## Si(111) with one H on every top Si atom and 3.5 per nm² of further H added, recoil ejection of H from the surface, outward normal impulse on an outermost hydrogen atom bound to 1 surface silicon atom, recoil energy 4.112 eV, one trajectory in a 1.15 nm² simulation cell at 0 K
r²SCAN molecular dynamics results
pull-back force on H at 1.98 fs: 2.53 eV/Å
pull-back force on H at 4.35 fs: 2.63 eV/Å
pull-back force on H at 7.54 fs: 1.30 eV/Å
pull-back force on H at 11.76 fs: 0.63 eV/Å
pull-back force on H at 18.93 fs: 0.22 eV/Å

## OH-bearing amorphous Al<sub>2</sub>O<sub>3</sub>, rearranged, recoil ejection of H from the surface, outward normal impulse on an outermost hydrogen atom bound to 1 surface oxygen atom, recoil energy 6.896 eV, one trajectory in a 1.11 nm² simulation cell at 0 K
r²SCAN molecular dynamics results
remark: a learned potential made the glass
pull-back force on H at 1.53 fs: 4.92 eV/Å
pull-back force on H at 3.38 fs: 5.07 eV/Å
pull-back force on H at 6.3 fs: 2.28 eV/Å
pull-back force on H at 11.68 fs: 0.40 eV/Å
pull-back force on H at 19.29 fs: 0.06 eV/Å